At the WC level, ordered TiIn₀.₅Al₀.₅ (space group No. 119) shows a volume per atom of 17.4 Å³ per atom.
At the r2SCAN+rVV10 level, ZrW₂SSe₅ (space group No. 8) shows a volume per atom of 22.1 Å³ per atom.
At the N12 level, Pb₄CdSnSe₆ (space group No. 164) shows a volume per atom of 27.5 Å³ per atom.
According to HSE06 hybrid DFT, CaMg₃O₄ (space group No. 65) has a volume per atom of 10.4 Å³ per atom.